r2SCAN meta-GGA gives CuMn3Se4 in R3m a crystallographic density Dx of 5.70 g/cm^3, a decomposition energy (negative if stable) of 34 meV/atom, a cohesive energy (E_coh) of 3.69 eV/atom and a Fermi-level density of states of 0.33 per eV per atom.
r2SCAN+rVV10 predicts that CsRbKSb in F4̄3m has a crystallographic density Dx of 3.85 g/cm^3, a decomposition energy (negative if stable) of 2 meV/atom and a cohesive energy (E_coh) of 1.91 eV/atom.
r2SCAN+rVV10 gives Zr₂Cl in R3̄m an average volume per atom of 22.7 A^3/atom.
r2SCAN+rVV10 gives NiSc₇I₁₂ in R3̄ an average volume per atom of 32.0 A^3/atom.
r2SCAN meta-GGA predicts that CeBeSi2 in Cmcm has an average volume per atom of 17.1 A^3/atom.
r2SCAN meta-GGA gives Nb₅GeB₂ in I4/mcm an average volume per atom of 14.4 A^3/atom.
r2SCAN meta-GGA predicts that VFe in P4/nmm has a crystallographic density Dx of 7.08 g/cm^3, a decomposition energy (negative if stable) of 1 meV/atom, a cohesive energy (E_coh) of 4.78 eV/atom and a Fermi-level density of states of 0.74 per eV per atom.
r2SCAN+U gives NiTc₂O₆ in P4₂/mnm (remark: the magnetic order is undecided) a max. atomic moment of 1.59 μ_B, a spontaneous magnetization of 0.25 T, a modulus of the electron spin polarization P(EF) of 100 % and a FM stabilisation energy against the most favourable competing order of -120 meV per magnetic atom.
spin-polarised G0W0 from HSE06 predicts that ilmenite-type NiMnO₃ (start: HSE06) has a height of the lowest empty d state above the conduction band bottom from one-shot GW on top of HSE06 of 0.00 eV.
r2SCAN meta-GGA gives BaPb in Cmcm an average volume per atom of 41.8 A^3/atom.
HSE06 hybrid DFT predicts that BaZnBr4 in I41/a has a calculated Eg^dir of 4.90 eV.
r2SCAN meta-GGA predicts that Na₃AgTe₂ in R3̄c has a ΔHf of -0.84 eV/atom.
diffusion Monte Carlo on cohesion (with LDA's fixed nodes, against r2SCAN) predicts that disodium tellurate in Pbcn has a cohesive energy correction ΔE_coh from diffusion quantum Monte Carlo of -0.20 eV/atom.
the learned potential PET-OMATPES, at its own relaxed structure and not DFT's predicts that BaY2CrO5 in Immm has a V0 (MLIP-relaxed structure) of 14.07 A^3/atom, a MLIP formation energy (MLIP-relaxed structures) of -3.193 eV/atom and an energy relative to competing phases from a machine-learning potential at its own optimized geometries of 107 meV/atom.
r2SCAN meta-GGA predicts that KMn2H5 in P-62m has a max. atomic moment of 3.43 μ_B, a spontaneous magnetization of 0.00 T and a FM stabilisation energy against the most favourable competing order of -115 meV per magnetic atom.
r2SCAN meta-GGA gives Ag₅Re₃O₁₂ in P321 a crystallographic density Dx of 6.15 g/cm^3, a decomposition energy (negative if stable) of 128 meV/atom and a cohesive energy (E_coh) of 4.70 eV/atom.
r2SCAN meta-GGA predicts that KMgAlF6 in F-43m has a G of 58 GPa and a Young's modulus of elasticity of 144 GPa.
r2SCAN meta-GGA gives rhenium(IV) oxide in P2₁/c a crystallographic density Dx of 11.53 g/cm^3, a decomposition energy (negative if stable) of 90 meV/atom, a cohesive energy (E_coh) of 5.96 eV/atom and a Fermi-level density of states of 0.40 per eV per atom. When ReO2 (orthorhombic, Pbcn) is measured, the density is 11.4 g/cm³.
a study of an altermagnet's splitting in HSE06 (with PBE+U's k-mesh correction) gives FeMoO4F in C2/c a mean altermagnetic spin-splitting energy calculated with the HSE06 hybrid functional of 0.037 eV.
r2SCAN+U predicts that Li₄Mn₅O₉ in C2/m has an average volume per atom of 9.2 A^3/atom.
r2SCAN meta-GGA gives BeV₂O₆ in C2 an average volume per atom of 11.7 A^3/atom.
r2SCAN meta-GGA gives BaCaZr₂O₆ in R32 a magnetic moment of 0.00 μ_B/atom.
r2SCAN meta-GGA gives lithium metaborate in Pna2₁ (metal: Li) a lower limit of the electrochemical stability window vs. Li of 1.08 V, a first-step Li uptake capacity of 507 mAh/g, a Vox vs. Li of 3.68 V and a specific capacity for lithium removal in the first oxidation step of 308 mAh/g.
r2SCAN meta-GGA predicts that CaRh₃Ge₂ in Imma has an average volume per atom of 16.9 A^3/atom.